Calculated properties

With DFT-r2SCAN, we obtain for the manganese cobalt zinc carbide MnCo2ZnC (#123) a density of states at the Fermi level of 0.65 per eV per atom. Calculations on the barium copper hafnium sulfide Ba2CuHfS5 (#36) with DFT-HSE06 yield a computed band gap of 0.00 eV.